Simulation summary

According to HSE06, a niobium atom occupying a silicon lattice site in β-Si₃N₄ (remark: this method missed its lab check) has a highest stable defect charge state of 1 e. According to DD-RSH-CAM, a tungsten atom occupying an aluminum lattice site in ordered Ga₀.₅Al₀.₅Sb (space group No. 115) (ordered alloy) has a highest stable defect charge state of 1 e.